Calculated properties

Calculations on the isolated neutral Zn–Xe diatomic system (lowest-energy state found, with respect to the isolated atoms) with scalar-relativistic PBE0 (remark: not checked against measurements) yield an interaction energy ΔE_int at 2.2 Å of 2.759 eV, an interaction energy ΔE_int at 2.4 Å of 1.607 eV, an interaction energy ΔE_int at 2.6 Å of 0.944 eV, an interaction energy ΔE_int at 2.8 Å of 0.550 eV, an interaction energy ΔE_int at 3 Å of 0.314 eV and an interaction energy ΔE_int at 3.25 Å of 0.148 eV. With B3LYP-D4/C-PCM with no outer waters, we obtain for [Cu(H₃SiO₄)(H₂O)](aq) (linear, singlet, ligand bound by 1 O, protonated at O ×3; ligand, in any protonation state: silicate) a Cu–ligand bond length (O donor) of 1.835 angstrom and a Cu–O(H2O) bond length of 1.921 angstrom.